Mg-doped BAs (F-43m, 5.7×10²⁰ cm⁻³, 1.56% of B sites substituted), periodic dopants in charge state q = 0, undoped lattice parameters from r2SCAN, w/o SOC / HSE06 on r2SCAN geometries (remark: not checked against measurements) / shift of the valence band edge on doping (aligned at the host's cores) 0.217 eV / spectral weight kept by the valence band edge 76 % / share of the valence band edge on Mg 1.8 % / shift of the conduction band edge on doping (aligned at the host's cores) 0.033 eV / spectral weight kept by the conduction band edge 97 % / share of the conduction band edge on Mg 0.3 %
AlAs:Cd (F-43m, [Cd] = 1.4×10²¹ cm⁻³, 6.25% of the Al sublattice), periodic dopants in charge state q = 0, undoped lattice parameters from r2SCAN, w/o SOC / LAK on r2SCAN geometries (remark: not checked against measurements) / shift of the valence band edge on doping (aligned at the host's cores) 0.231 eV / spectral weight kept by the valence band edge 80 % / share of the valence band edge on Cd 7.2 % / shift of the conduction band edge on doping (aligned at the host's cores) 0.101 eV / spectral weight kept by the conduction band edge 97 % / share of the conduction band edge on Cd 3.0 %
AlSb:S (F-43m, [S] = 1.1×10²¹ cm⁻³, 6.25% of the Sb sublattice), periodic impurity array (q = 0), undoped r2SCAN+rVV10 latt. params., w/o SOC / TASK on r2SCAN geometries (remark: not checked against measurements; dopant states pin the Fermi level, so the carrier count is an estimate) / shift of the valence band edge on doping (aligned at the host's cores) -0.100 eV / spectral weight kept by the valence band edge 90 % / share of the valence band edge on S 1.0 % / spin splitting of the valence band edge (minority minus majority) 0.007 eV / shift of the conduction band edge on doping (aligned at the host's cores) -0.204 eV / spectral weight kept by the conduction band edge 52 %
cubic SrTiO3 (Pm-3m) with Si on 3.7% of the Ti sites (6.2×10²⁰ cm⁻³), periodic array of neutral dopants, at the undoped r2SCAN lattice, no spin-orbit coupling / TASK on r2SCAN geometries (remark: not checked against measurements) / shift of the valence band edge on doping (aligned at the host's cores) 0.044 eV / spectral weight kept by the valence band edge 98 % / share of the valence band edge on Si 0.0 % / shift of the conduction band edge on doping (aligned at the host's cores) 0.011 eV / spectral weight kept by the conduction band edge 90 % / share of the conduction band edge on Si 0.0 %
GaN:P (P6₃mc) with [P] = 6.1×10²⁰ cm⁻³ (1.39% of N sites), periodic dopants in charge state q = 0, undoped lattice parameters from r2SCAN, w/o SOC / TASK on r2SCAN geometries (remark: not checked against measurements) / shift of the valence band edge on doping (aligned at the host's cores) 0.051 eV / spectral weight kept by the valence band edge 95 % / share of the valence band edge on P 8.7 % / shift of the conduction band edge on doping (aligned at the host's cores) 0.045 eV / spectral weight kept by the conduction band edge 98 % / share of the conduction band edge on P 0.5 %
InGaZnO4 (R3m) with Sc on 11.1% of the Ga sites (1.4×10²¹ cm⁻³), crystal with Ga and Zn in separate layers, periodic array of neutral dopants, at the undoped r2SCAN lattice, no spin-orbit coupling / TASK on r2SCAN geometries (remark: not checked against measurements) / shift of the valence band edge on doping (aligned at the host's cores) 0.006 eV / spectral weight kept by the valence band edge 99 % / share of the valence band edge on Sc 0.2 % / shift of the conduction band edge on doping (aligned at the host's cores) 0.139 eV / spectral weight kept by the conduction band edge 96 % / share of the conduction band edge on Sc 0.7 %
Zn₂SnO₄ (P₄₁₂₂) with a 3.12% Hf fraction on the Zn sublattice (7.7×10²⁰ cm⁻³), neutral dopant in a periodic supercell, site coordinated by 6 O, undoped r2SCAN lattice parameters, without SOC / TASK on r2SCAN geometries (remark: not checked against measurements) / shift of the valence band edge on doping (aligned at the host's cores) -0.018 eV / spectral weight kept by the valence band edge 86 % / share of the valence band edge on Hf 0.0 % / shift of the conduction band edge on doping (aligned at the host's cores) -0.102 eV / spectral weight kept by the conduction band edge 99 % / share of the conduction band edge on Hf 0.7 %
InN:Ge (P6₃mc) with [Ge] = 8.9×10²⁰ cm⁻³ (2.78% of In sites), periodic dopants in charge state q = 0, undoped lattice parameters from r2SCAN, w/o SOC / LAK on r2SCAN geometries (remark: not checked against measurements) / shift of the valence band edge on doping (aligned at the host's cores) -0.026 eV / spectral weight kept by the valence band edge 93 % / share of the valence band edge on Ge 0.1 % / shift of the conduction band edge on doping (aligned at the host's cores) -0.080 eV / spectral weight kept by the conduction band edge 98 % / share of the conduction band edge on Ge 1.4 %
3C-SiC (F-43m) containing 1.5×10²¹ cm⁻³ of substitutional Pb_Si (3.12% of the Si sublattice), periodic dopants in charge state q = 0, undoped lattice parameters from r2SCAN, w/o SOC / HSE06 on r2SCAN geometries (remark: not checked against measurements) / shift of the valence band edge on doping (aligned at the host's cores) 0.055 eV / spectral weight kept by the valence band edge 86 % / share of the valence band edge on Pb 4.7 % / shift of the conduction band edge on doping (aligned at the host's cores) 0.055 eV / spectral weight kept by the conduction band edge 96 % / share of the conduction band edge on Pb 3.2 %
Ti-doped GaAs (F-43m, 6.9×10²⁰ cm⁻³, 3.12% of Ga sites substituted), neutral dopants in a periodic supercell, lattice constants fixed at the undoped r2SCAN values, -42m site symmetry, without SOC / LAK on r2SCAN geometries (remark: not checked against measurements; another form is close in energy, and other methods may prefer it) / shift of the valence band edge on doping (aligned at the host's cores) -0.097 eV / spectral weight kept by the valence band edge 92 % / share of the valence band edge on Ti 4.3 % / spin splitting of the valence band edge (minority minus majority) 0.015 eV / shift of the conduction band edge on doping (aligned at the host's cores) 0.044 eV / spectral weight kept by the conduction band edge 89 %
Sb-doped AlN (P63mc, 2.78% of N sites substituted, 1.3×10²¹ cm⁻³), periodic dopants in charge state q = 0, undoped lattice parameters from r2SCAN, w/o SOC / HSE06 on r2SCAN geometries (remark: not checked against measurements) / shift of the valence band edge on doping (aligned at the host's cores) -0.170 eV / spectral weight kept by the valence band edge 85 % / share of the valence band edge on Sb 1.6 % / shift of the conduction band edge on doping (aligned at the host's cores) -0.096 eV / spectral weight kept by the conduction band edge 84 % / share of the conduction band edge on Sb 0.9 %
2H-WSe₂ (space group P63/mmc) doped with 2.0×10²¹ cm⁻³ antimony occupying 6.25% of the selenium sites, neutral dopants periodically arranged in the layered bulk, cell fixed to the undoped r2SCAN+rVV10 one, spin-orbit interaction omitted / r2SCAN on r2SCAN+rVV10 geometries (remark: not checked against measurements) / shift of the valence band edge on doping (aligned at the host's cores) 0.124 eV / spectral weight kept by the valence band edge 95 % / share of the valence band edge on Sb 5.3 % / spin splitting of the valence band edge (minority minus majority) 0.032 eV / shift of the conduction band edge on doping (aligned at the host's cores) 0.029 eV / spectral weight kept by the conduction band edge 96 %
heavily doped Ge (Fd-3m) with Zn substituting for 1.56% of the host atoms (6.8×10²⁰ cm⁻³), periodically repeated neutral dopants, lattice constants fixed at the undoped r2SCAN values, no SOC, L-point conduction band edge / r²SCAN (remark: not checked against measurements) / shift of the valence band edge on doping (aligned at the host's cores) 0.197 eV / spectral weight kept by the valence band edge 90 % / share of the valence band edge on Zn 3.8 % / shift of the conduction band edge on doping (aligned at the host's cores) 0.087 eV / spectral weight kept by the conduction band edge 95 % / share of the conduction band edge on Zn 0.6 %
BP:Si (F-43m, [Si] = 2.7×10²¹ cm⁻³, 6.25% of the B sublattice), periodic dopants in charge state q = 0, undoped lattice parameters from r2SCAN, w/o SOC / r²SCAN (remark: not checked against measurements) / shift of the valence band edge on doping (aligned at the host's cores) -0.090 eV / spectral weight kept by the valence band edge 99 % / share of the valence band edge on Si 2.5 % / shift of the conduction band edge on doping (aligned at the host's cores) -0.209 eV / spectral weight kept by the conduction band edge 98 % / share of the conduction band edge on Si 5.7 %
Al-doped CdTe (F-43m, 4.5×10²⁰ cm⁻³, 3.12% of Cd sites substituted), periodic impurity array (q = 0), undoped r2SCAN+rVV10 latt. params., w/o SOC / TASK on r2SCAN geometries (remark: not checked against measurements) / shift of the valence band edge on doping (aligned at the host's cores) -0.063 eV / spectral weight kept by the valence band edge 97 % / share of the valence band edge on Al 0.1 % / shift of the conduction band edge on doping (aligned at the host's cores) -0.091 eV / spectral weight kept by the conduction band edge 98 % / share of the conduction band edge on Al 1.9 %
Se-doped GaP (F-43m, 7.7×10²⁰ cm⁻³, 3.12% of P sites substituted), periodic dopants in charge state q = 0, undoped lattice parameters from r2SCAN, w/o SOC / HSE06 on r2SCAN geometries (remark: not checked against measurements) / shift of the valence band edge on doping (aligned at the host's cores) -0.056 eV / spectral weight kept by the valence band edge 99 % / share of the valence band edge on Se 1.9 % / shift of the conduction band edge on doping (aligned at the host's cores) -0.094 eV / spectral weight kept by the conduction band edge 84 % / share of the conduction band edge on Se 3.9 %
Pb-doped InP (F-43m, 6.1×10²⁰ cm⁻³, 3.12% of In sites substituted), periodic impurity array (q = 0), undoped r2SCAN+rVV10 latt. params., w/o SOC / LAK on r2SCAN geometries (remark: not checked against measurements; its carriers are neither clearly free nor bound) / shift of the valence band edge on doping (aligned at the host's cores) -0.005 eV / spectral weight kept by the valence band edge 99 % / share of the valence band edge on Pb 0.7 % / spin splitting of the valence band edge (minority minus majority) 0.024 eV
GaAlAs₂ (space group P-4m2) in which Cd replaces 3.12% of the Ga atoms (3.4×10²⁰ cm⁻³), ordered alloy, periodically repeated neutral dopants, lattice constants fixed at the undoped r2SCAN values, no SOC / r²SCAN (remark: not checked against measurements) / shift of the valence band edge on doping (aligned at the host's cores) 0.082 eV / spectral weight kept by the valence band edge 86 % / share of the valence band edge on Cd 3.3 % / shift of the conduction band edge on doping (aligned at the host's cores) 0.042 eV / spectral weight kept by the conduction band edge 96 % / share of the conduction band edge on Cd 0.2 %
GaP (F-43m) with Mg on 1.56% of the Ga sites (3.9×10²⁰ cm⁻³), periodic array of neutral dopants, at the undoped r2SCAN lattice, no spin-orbit coupling / TASK on r2SCAN geometries (remark: not checked against measurements) / shift of the valence band edge on doping (aligned at the host's cores) 0.046 eV / spectral weight kept by the valence band edge 96 % / share of the valence band edge on Mg 0.3 % / shift of the conduction band edge on doping (aligned at the host's cores) 0.029 eV / spectral weight kept by the conduction band edge 99 % / share of the conduction band edge on Mg 0.1 %
rutile GeO₂:Zr (P42/mnm) with Zr_Ge on 2.08% of Ge sites, 7.5×10²⁰ cm⁻³, periodic dopants in charge state q = 0, undoped lattice parameters from r2SCAN, w/o SOC / r²SCAN (remark: not checked against measurements) / shift of the valence band edge on doping (aligned at the host's cores) -0.004 eV / spectral weight kept by the valence band edge 99 % / share of the valence band edge on Zr 0.0 % / shift of the conduction band edge on doping (aligned at the host's cores) 0.113 eV / spectral weight kept by the conduction band edge 96 % / share of the conduction band edge on Zr 0.2 %
GaAlAs₂ (space group P-4m2) in which Be replaces 3.12% of the Al atoms (3.4×10²⁰ cm⁻³), ordered alloy, periodically repeated neutral dopants, lattice constants fixed at the undoped r2SCAN values, no SOC / LAK on r2SCAN geometries (remark: not checked against measurements) / shift of the valence band edge on doping (aligned at the host's cores) 0.049 eV / spectral weight kept by the valence band edge 98 % / share of the valence band edge on Be 0.6 % / shift of the conduction band edge on doping (aligned at the host's cores) 0.022 eV / spectral weight kept by the conduction band edge 100 % / share of the conduction band edge on Be 0.1 %
AlAs (F-43m) with Si on 3.12% of the Al sites (6.8×10²⁰ cm⁻³), periodic array of neutral dopants, at the undoped r2SCAN lattice, no spin-orbit coupling / LAK on r2SCAN geometries (remark: not checked against measurements) / shift of the valence band edge on doping (aligned at the host's cores) -0.032 eV / spectral weight kept by the valence band edge 99 % / share of the valence band edge on Si 0.4 % / shift of the conduction band edge on doping (aligned at the host's cores) -0.059 eV / spectral weight kept by the conduction band edge 97 % / share of the conduction band edge on Si 5.2 %
rutile GeO2 (P42/mnm) with F on 1.04% of the O sites (7.5×10²⁰ cm⁻³), periodic array of neutral dopants, at the undoped r2SCAN lattice, no spin-orbit coupling / TASK on r2SCAN geometries (remark: not checked against measurements) / shift of the valence band edge on doping (aligned at the host's cores) -0.027 eV / spectral weight kept by the valence band edge 98 % / share of the valence band edge on F 0.1 % / shift of the conduction band edge on doping (aligned at the host's cores) -0.072 eV / spectral weight kept by the conduction band edge 99 % / share of the conduction band edge on F 0.3 %
Ge (Fd-3m) with S on 0.781% of the Ge sites (3.4×10²⁰ cm⁻³), periodic array of neutral dopants, at the undoped r2SCAN lattice, no spin-orbit coupling, conduction band edge taken at L / r²SCAN (remark: not checked against measurements; its carriers are neither clearly free nor bound) / shift of the valence band edge on doping (aligned at the host's cores) -0.055 eV / spectral weight kept by the valence band edge 96 % / share of the valence band edge on S 0.8 % / shift of the conduction band edge on doping (aligned at the host's cores) -0.081 eV / spectral weight kept by the conduction band edge 89 % / share of the conduction band edge on S 1.3 %
Si-doped InN (P63mc, 6.25% of In sites substituted, 2.0×10²¹ cm⁻³), periodic dopants in charge state q = 0, undoped lattice parameters from r2SCAN, w/o SOC / LAK on r2SCAN geometries (remark: not checked against measurements) / shift of the valence band edge on doping (aligned at the host's cores) -0.029 eV / spectral weight kept by the valence band edge 77 % / share of the valence band edge on Si 0.2 % / shift of the conduction band edge on doping (aligned at the host's cores) -0.157 eV / spectral weight kept by the conduction band edge 95 % / share of the conduction band edge on Si 3.0 %
BP:Te (F-43m, [Te] = 2.7×10²¹ cm⁻³, 6.25% of the P sublattice), periodic dopants in charge state q = 0, undoped lattice parameters from r2SCAN, w/o SOC / TASK on r2SCAN geometries (remark: not checked against measurements) / shift of the valence band edge on doping (aligned at the host's cores) -0.088 eV / spectral weight kept by the valence band edge 98 % / share of the valence band edge on Te 5.0 % / shift of the conduction band edge on doping (aligned at the host's cores) -0.186 eV / spectral weight kept by the conduction band edge 99 % / share of the conduction band edge on Te 7.9 %
Li-doped ZnSe (F-43m, 6.9×10²⁰ cm⁻³, 3.12% of Zn sites substituted), periodic dopants in charge state q = 0, undoped lattice parameters from r2SCAN, w/o SOC / LAK on r2SCAN geometries (remark: not checked against measurements) / shift of the valence band edge on doping (aligned at the host's cores) 0.050 eV / spectral weight kept by the valence band edge 98 % / share of the valence band edge on Li 0.4 % / shift of the conduction band edge on doping (aligned at the host's cores) 0.101 eV / spectral weight kept by the conduction band edge 97 % / share of the conduction band edge on Li 0.2 %
GaAlAs2 (P-4m2) with Be on 6.25% of the Ga sites (6.8×10²⁰ cm⁻³), ordered alloy, periodic array of neutral dopants, at the undoped r2SCAN lattice, no spin-orbit coupling / LAK on r2SCAN geometries (remark: not checked against measurements) / shift of the valence band edge on doping (aligned at the host's cores) 0.063 eV / spectral weight kept by the valence band edge 99 % / share of the valence band edge on Be 0.7 % / shift of the conduction band edge on doping (aligned at the host's cores) 0.071 eV / spectral weight kept by the conduction band edge 94 % / share of the conduction band edge on Be 0.4 %
ZnSe (F-43m) with I on 6.25% of the Se sites (1.4×10²¹ cm⁻³), periodic array of neutral dopants, at the undoped r2SCAN lattice, no spin-orbit coupling / r²SCAN (remark: not checked against measurements) / shift of the valence band edge on doping (aligned at the host's cores) -0.082 eV / spectral weight kept by the valence band edge 96 % / share of the valence band edge on I 3.3 % / shift of the conduction band edge on doping (aligned at the host's cores) -0.035 eV / spectral weight kept by the conduction band edge 96 % / share of the conduction band edge on I 1.7 %
AlAs:S (F-43m, [S] = 1.4×10²¹ cm⁻³, 6.25% of the As sublattice), periodic dopants in charge state q = 0, undoped lattice parameters from r2SCAN, w/o SOC / TASK on r2SCAN geometries (remark: not checked against measurements) / shift of the valence band edge on doping (aligned at the host's cores) -0.108 eV / spectral weight kept by the valence band edge 93 % / share of the valence band edge on S 1.4 % / shift of the conduction band edge on doping (aligned at the host's cores) -0.138 eV / spectral weight kept by the conduction band edge 99 % / share of the conduction band edge on S 4.9 %
Br_Se-doped wurtzite CdSe (P63mc, 6.25% of Se sites, 1.1×10²¹ cm⁻³), periodic impurity array (q = 0), undoped r2SCAN+rVV10 latt. params., w/o SOC / HSE06 on r2SCAN geometries (remark: not checked against measurements) / shift of the valence band edge on doping (aligned at the host's cores) -0.059 eV / spectral weight kept by the valence band edge 89 % / share of the valence band edge on Br 0.5 % / shift of the conduction band edge on doping (aligned at the host's cores) -0.196 eV / spectral weight kept by the conduction band edge 99 % / share of the conduction band edge on Br 1.9 %
rutile GeO2 (P42/mnm) with Sb on 2.08% of the Ge sites (7.5×10²⁰ cm⁻³), periodic array of neutral dopants, at the undoped r2SCAN lattice, no spin-orbit coupling / r²SCAN (remark: not checked against measurements) / shift of the valence band edge on doping (aligned at the host's cores) -0.035 eV / spectral weight kept by the valence band edge 99 % / share of the valence band edge on Sb 0.0 % / shift of the conduction band edge on doping (aligned at the host's cores) -0.067 eV / spectral weight kept by the conduction band edge 99 % / share of the conduction band edge on Sb 3.0 %